Simulation summary

crystal & space group & case & functional & remark & result \\
\hline
gas-phase reaction SiF3(OtBu) → SiF3(OH) + Me2C=CH2 & - & - & ωB97M-V//PBE0-D3(BJ) & not checked against measurements & reaction enthalpy change, ΔH$_{rxn}$ (298 K) 67.3 kJ/mol; Gibbs free energy change of the reaction at 298 K and 1 bar 13 kJ/mol; Gibbs free energy change of the reaction at 500 K and 1 bar -25 kJ/mol; Gibbs free energy change of the reaction at 700 K and 1 bar -64 kJ/mol \\
polar orthorhombic (space group No. 29) Hf$_{0.5}$Zr$_{0.5}$O$_{2}$ co-substituted with La (12.5% of cation sites) and Ti (6.25% of cation sites) plus compensating O-site vacancies (3.12% of O sites) & - & cell relaxed to zero stress, single Hf$_{13}$Zr$_{13}$La$_{4}$Ti$_{2}$O$_{62}$ SQS, lowest-energy polarization inversion path found with no imposed uniformity, 32 f.u. & PBEsol & not checked against measurements & ΔE$_{sw}$ (switching barrier) 36.1 meV per formula unit \\
AlMe3 adsorbed on bare cubic TaN(100), distorted & - & molecular adsorption, coverage 0.65 nm⁻² & rev-vdW-DF2 & the same calculation in r2SCAN+rVV10 missed its lab check; the thin slab distorts; the surface is metastable, as it has a lower form & adsorption energy referenced to ½ (AlMe3)2 -1.61 eV \\
atomic Si adlayer on Ni(111) & - & slab area 0.85 × 10⁻¹⁴ cm² per cell & r2SCAN+rVV10//rev-vdW-DF2 & not checked against measurements; at best metastable in rev-vdW-DF2 & average formation energy per adsorbate at a coverage of 15.3 nm⁻², relative to gas-phase SiH$_{4}$ and H$_{2}$ -0.77 eV; average formation energy per adsorbate at a coverage of 16.5 nm⁻², relative to gas-phase SiH$_{4}$ and H$_{2}$ -0.70 eV \\
unimolecular decomposition of Nb(O)H3(g) to NbH3(g) and O(g) & - & - & B2GP-PLYP-D3(BJ)//ωB97X-D3(BJ) & not checked against measurements; a structure keeps a stray imaginary mode & energy required to break the bond at T = 0 K 8.20 eV \\
cubic BAs & F$\bar{4}$3m & V_B, charge state -3, free-carrier scattering neglected, defect concentration 1 × 10²⁰ cm⁻³ & r2SCAN + T-matrix and Boltzmann transport & this method missed its lab check on dopants that give free carriers; a lower structure may have been missed; this charge state may not be the stable one & suppression of the phonon thermal conductivity at 300 K 92 %; added lattice thermal resistivity Δ(1/κ$_{L}$) at 300 K 8.2 m K/kW \\
otherwise H-covered Si(001)-2×1 & - & reaction SiCl4(g) → SiCl3* + Cl* (dissociative adsorption) at neighbouring atoms of two dimers in one row (bare Ge and bare Ge), 2.36 nm² cell & transition-state theory on rev-vdW-DF2//r2SCAN+rVV10 & r2SCAN+rVV10 missed its lab check on barriers; a barrierless path may exist & log₁₀ of the first-order rate constant for reaction from the adsorbed state, in s⁻¹, at 800 °C 11.2; log₁₀ of the first-order rate constant for reaction from the adsorbed state, in s⁻¹, at 1000 °C 11.3 \\
N2H4 adsorbed on Ir(111) precovered with 7.8 NH per nm² & - & 1.03 nm² cell & rev-vdW-DF2 & the layer rearranges into a higher form than its reference, and a lower one may exist & sum of net atomic Bader charges over the adsorbate 0.15 e; work function shift upon adsorption 0.04 eV; maximum harmonic vibrational wavenumber of the adsorbate 3385 cm⁻¹ \\
LaTe$_{3}$ & Cmcm & r²SCAN meta-GGA geometry, axes labelled b, c, a from longest to shortest & r2SCAN + Boltzmann transport with a constant mean free path & not checked against measurements; without dispersion, so weakly bound layers or chains may lie too far apart & relative resistivity change in a transverse magnetic field (orbital effect, averaged over three axes, B times mean free path of 100 T nm) 2.3 %; relative resistivity change in a transverse magnetic field (orbital effect, averaged over three axes, B times mean free path of 1000 T nm) 97 %; longitudinal orbital MR (three-axis average, field × mean free path = 100 T nm) 0.53 %; longitudinal orbital MR (three-axis average, field × mean free path = 1000 T nm) 15 % \\
gas-phase ion-pair formation e⁻ + Ti(NMe2)2(OH) → Ti(NMe2)2⁺ + OH⁻ + e⁻ & - & - & ωB97M-V//ωB97X-D3(BJ) & not checked against measurements & E$_{th}$ (thermochemical, 0 K) 9.28 eV \\
wurtzite-type Al$_{0.75}$Sc$_{0.25}$N with lanthanum substituted on 8.33% of the cation sites & - & stress-free, Al$_{32}$Sc$_{12}$La$_{4}$N$_{48}$ SQS supercell, one configuration, monodomain & r2SCAN & not checked against measurements & C$_{11}$ 270 GPa; C$_{12}$ 138 GPa; C$_{13}$ 116 GPa; C$_{33}$ 233 GPa; C$_{44}$ 83 GPa \\
the reaction OC(O)C(O)O* → OC(O)CO* + O* on Cu(111) & - & - & rev-vdW-DF2 & not checked against measurements & reaction energy at infinite separation of the adsorbed species 0.93 eV \\